Computed values

[ωB97M-V with measured sublimation enthalpies and rev-vdW-DF2's formation energy of the solid] the reaction ScCp3(g) + 3 Al(C2H5)3(g) → Al3Sc(s) + 3 CpH(g) + 9 C2H4(g) + 3 H2(g) (remark: this method missed its lab check): ΔH(298 K) of reaction = 9.07 eV
[r²SCAN] amorphous mixed oxide of indium, gallium and zinc in the atomic proportions 10:1:1, 6 Zn atoms, no defects, quench #1 (remark: such values missed their lab check; a learned potential made the glass): site-averaged absolute value of C_Q for ⁶⁷Zn (all Zn sites) = 26.0 MHz, average absolute ⁶⁷Zn NQCC (C_Q) across the 4 sites bonded to 4 O atoms = 29.2 MHz
[rev-vdW-DF2] W on Se's site beside a vacancy of Se across the layer in free-standing monolayer 2H-WSe2 (remark: not checked against measurements): binding energy (neutral defects, positive = bound) = 0.86 eV
[ωB97M-V without VV10//ωB97X-D3(BJ)] gaseous GePhCl3, name: trichloro(phenyl)germane (remark: not checked against measurements): average static electronic dipole polarizability = 20.8 Å^3
[HSEsol] InGaZnO4 [No. 10], O-site vacancy paired with an In-site vacancy, no cation disorder, lowest-energy defect geometry at each charge (remark: the supercell may bias an open shell's anisotropy; not checked against measurements): lowest principal elastic dipole moment at charge 0 (positive sign: defect expands the lattice) = -1.9 eV, middle principal value of the elastic dipole tensor Pij at q = 0 (positive = expands the crystal) = 4.1 eV, largest principal value of the elastic dipole tensor in charge state 0 (positive for lattice expansion) = 7.8 eV
[HSE06 ΔSCF on r²SCAN geometries] bixbyite In2O3 [No. 206], O self-interstitial paired with a Sn-on-In substitution, charge +1, on the In site with 6 O at 2.13 to 2.23 Å, atom: O with 1 O at 1.49 Å, 1 Sn at 2.02 Å and 1 In at 2.22 Å, part of the defect (remark: such values missed their lab check): O 1s core-electron binding energy shift (ΔCEBE) relative to the pristine lattice = 2.62 eV
[transition-state theory on r²SCAN+rVV10] otherwise hydrogen-terminated Si(110) surface, reaction Si3H8(g) → Si3H7* + H* (dissociative adsorption) at two bonded surface atoms (bare Si and bare Si), 1.25 nm² supercell (remark: this method missed its lab check on barriers): common logarithm of the reaction rate in s⁻¹ per open site under 1 Torr of reactant gas at 400 °C = 1.3, common logarithm of the reaction rate in s⁻¹ per open site under 1 Torr of reactant gas at 600 °C = 1.1, common logarithm of the reaction rate in s⁻¹ per open site under 1 Torr of reactant gas at 800 °C = 1.0, common logarithm of the reaction rate in s⁻¹ per open site under 1 Torr of reactant gas at 1000 °C = 0.9, log_10 k(400 °C) for barrier crossing by the adsorbed reactant (k in s⁻¹) = 9.2, log_10 k(600 °C) for barrier crossing by the adsorbed reactant (k in s⁻¹) = 9.8
[optB88-vdW//rev-vdW-DF2] decomposition of surface-bound Mo(cyclo-CCHCHCHCH)(CO)2(NO) to adsorbed Mo(CO)2(NO) and adsorbed cyclo-CCHCHCHCH on molybdenum (110) (remark: this method puts whole depositions too far uphill; a ligand is bound by another atom than usual): surface reaction energy ΔE, each adsorbate in its own cell = 0.12 eV